Calculated properties

crystal  space group  system  theory  remark  result
VSn2Pt2Se10  P-3m1  neutral V interstitial, 45-atom cell  r²SCAN+D3(BJ)  -  density of states within about 0.4 eV of the Fermi energy 0.329 states/eV per atom; spin polarisation of the electronic states near the Fermi level 51.26 %; total spin moment per cell 7.239 μ_B; largest local magnetic moment (spin contribution) 2.051 μ_B
MgSc5Se6  C2/m  -  r2SCAN  -  lattice parameter a 6.686 Å; lattice parameter b 11.61 Å; cell parameter along the c axis 6.686 Å; crystal density 4.907 g cm⁻³; average nearest-neighbor distance 2.702 Å; lattice angle β of the conventional cell 109.5 degrees
Mg-Au-Al compound Mg4Au5Al  P4/mmm  B(i)[0] defect, 40-atom supercell, elemental reference states  PBEsol  doubtful  ΔE_f 2.30 eV
Ti5NbTa2C6  Amm2  -  MS0  -  density of states within about 0.4 eV of the Fermi energy 0.302 states/eV per atom